Calculated properties

When beta-pyrochlore CsOs2O6 is calculated with r2SCANh, the spin moment of Os is 0.94 μB.